Calculations on Ni substituting for Si at the (011) twin boundary in C54 TiSi₂ (solute coverage 3.53 nm⁻², axes a < b < c) with r2SCAN + Landauer transport (remark: this method missed its lab check on pure metals' clean boundaries; may not be converged) yield a solute-induced increase in specific grain boundary resistance of 1.13 fΩ m², a RA of 1.96 fΩ m², a ⟨R⟩, average electron reflection probability of 54.4 % and a Landauer G/A of 0.2784 ×10¹⁵ S/m². Calculations on substitutional Al on the Ru site at the Σ5(310)[001] symmetric tilt grain boundary of CsCl-type RuAl (boundary loaded with 1.18 solute atoms per nm²) with LAK + Landauer transport (remark: the same calculation in r2SCAN missed its lab check on pure metals' clean boundaries; may not be converged) yield a solute-induced increase in specific grain boundary resistance of -0.12 fΩ m², a RA of 2.45 fΩ m², a ⟨R⟩, average electron reflection probability of 76.1 % and a Landauer G/A of 0.3107 ×10¹⁵ S/m².